Calculated properties

At the rVV10 level, Al4Ga2N3P3 (Cm) shows a maximum zone-centre phonon frequency ω_max of the modelled cell of 634.7 cm⁻¹ and a formation energy referenced to the R3m phases of Al2NP and Ga2NP of -4.591 meV atom⁻¹.

According to r2SCAN, CdGeNa2S4 (#82) (remark: without LO-TO splitting) has a highest optical phonon frequency at Γ of 386 cm⁻¹.